DFT results

revTPSS gives rhombohedral GaScMgO4(11-20) (R3m, no. 160) (6.6 Å film) an ionization energy of 5.8 eV. rigid-ion Morse (force field) gives orthorhombic ordered Zr0.5Ti0.5O2(110) (Pmc21, no. 26) (7.2 Å film) a surface energy of 0.8 J/m2. DFT-LDA gives monoclinic ordered TiSi0.5Ge1.5(100) (C2, no. 5) (8.6 Å film) (remark: doubtful: it includes the strain energy of another functional's geometry) a surface energy of 1.7 J/m2. GGA-PBEsol predicts that the Zn_Al defect in cubic Al2Th (Fd-3m, no. 227) (1 in 16) has a substitution energy of 0.3 eV. PBE0@PBE predicts that orthorhombic ordered InTe0.5S0.5(110) (Pmn21, no. 31) (7.8 Å film) has an electron affinity of 4.2 eV. GGA-PBEsol predicts that tetragonal ordered Ta0.5Nb0.5C (P4/mmm, no. 123) has a lattice constant a of 3.142 Å and a lattice constant c of 4.443 Å. GGA-PBE predicts that the neutral V_Al defect in AlTi2C MAX phase (P63/mmc, no. 194) (32-atom cell) has a density of states within about 0.4 eV of the Fermi level of 0.517 states/eV per atom. GGA-PBEsol gives rhombohedral NbTiCN (R3m, no. 160) (remark: doubtful: it includes the strain energy of another functional's geometry) a formation energy of -1.2 eV/atom. BLYP+D3 predicts that hexagonal ordered RbMgBr1.5I1.5 (P-6m2, no. 187) has a mean electron effective mass of 0.28 m_e. GGA-PBEsol gives rhombohedral GaInO3 (R3c, no. 161) a static dielectric constant of 15. r²SCAN predicts that orthorhombic NiSi(110) (Pmmn, no. 59) (6.6 Å film) has a density of states within about 0.2 eV of the Fermi level of 0.297 states/eV per atom. MACE-MPA-0 (machine-learned potential) gives the Co_Ru defect (next to 3 Ge, 6 Ru and 4 Si) in monoclinic ordered RuGe0.5Si0.5 (P21, no. 4) (1 in 16) a substitution energy of 0.3 eV. PBE+D3(BJ) gives an isolated sheet of rhombohedral As2Se3 (R-3m, no. 166) (1 layer) an ionization energy of 5.3 eV. GGA-PBEsol predicts that the (11-20) surface of BaSrPI (R3m) (9.2 Å film) has an electron affinity of 2.0 eV. DFT-LDA predicts that orthorhombic Ni3CoSi8 (Cmmm, no. 65) has a density of states within about 0.4 eV of the Fermi level of 0.196 states/eV per atom. PW91 gives NiAs-type SnAu(11-20) (8.7 Å film) a density of states within about 0.2 eV of the Fermi level of 0.426 states/eV per atom.